formula; space group; case; method; remark; calculated HOMO-LUMO gap [eV]
Mo2Se3Te; P3m1, no. 156; substitutional Bi impurity at the Mo site (BiMo) (next to 6 Se), 1 in 8; PBE+D3(BJ); doubtful: the moment doesn't fit the electron count, so bands are partly filled on this k-mesh; 0.000